With r²SCAN, we obtain for Au3PdY4 (No. 25) a formation energy of -0.95 eV atom⁻¹.
With r²SCAN, we obtain for SnIr5Mg2B2 (No. 127) a formation energy of -0.48 eV atom⁻¹.
With r2SCAN+rVV10, we obtain for SnCaSb (No. 63) a formation energy of -0.62 eV atom⁻¹.
Calculations on AlAgCu2Sc4 (No. 166) with r²SCAN yield a formation energy of -0.30 eV atom⁻¹.
Calculations on CsNiP3O9 (R3) with r2SCAN+U yield a formation energy of -2.34 eV atom⁻¹.
With r2SCAN+rVV10, we obtain for BaSb2Te4 (No. 43) a formation energy of -0.61 eV atom⁻¹.
Calculations on BaPd3Ga (Cm) with r²SCAN yield a formation energy of -0.60 eV atom⁻¹.
Calculations on V7Fe6 (R-3m) with r²SCAN yield a formation energy of 0.00 eV atom⁻¹.
Calculations on PuAcNa2Te4 (No. 10) with r2SCAN+rVV10 yield a formation energy of -1.50 eV atom⁻¹.
With r2SCAN+U, we obtain for CaV3O8 (C2/m) a formation energy of -2.62 eV atom⁻¹.
With r2SCAN+rVV10, we obtain for WO2IBr (No. 9) a formation energy of -1.46 eV atom⁻¹.
Calculations on IrLiCs2Br6 (No. 164) with r2SCAN+rVV10 yield a formation energy of -1.38 eV atom⁻¹.